## Si: silicon with 1 Pt and 1 H added, structure 7b2dc9
PBEsol results
energy relative to the starting structure: -0.19 eV

## HfO2: monoclinic HfO2 with 2 C and 1 N added, and 1 O removed, in charge state +1, structure ff4500
PBEsol results
energy relative to the starting structure: -1.55 eV